DFT results

Task: estimate the rev-vdW-DF2//r²SCAN+rVV10 result for the reaction GeH3SiH3(g) → GeH3* + SiH3* (dissociative adsorption) at two bonded surface atoms (bare Si and bare Si) on otherwise hydrogen-terminated Si(110) surface (1.25 nm² cell) (remark: r2SCAN+rVV10 missed its lab check on barriers; a lower path may exist).
Answer: ΔE‡ relative to the adsorbed reactants 0.65 eV, energy of the activated complex with the isolated reactants taken as zero 0.10 eV, reverse activation energy 2.48 eV and overall energy barrier (largest rise from any state to a subsequent one) 0.65 eV